With GGA-PBE, we obtain for the cobalt nickel silicide Co₂NiSi₆ [#65] (remark: doubtful: it includes the strain energy of another functional's geometry) a total energy with respect to the I4/mmm-ordered phase of -2.836 meV per atom.
With r²SCAN, we obtain for Ta3NbC4 [Pmmm] (remark: doubtful: it includes the strain energy of another functional's geometry) a total energy with respect to the I4/mmm-ordered phase of -0.572 meV per atom.
Calculations on Sc3AlN4 [Pmmm] with RPBE (remark: doubtful: it includes the strain energy of another functional's geometry) yield a total energy with respect to the I4/mmm-ordered phase of -15.70 meV per atom.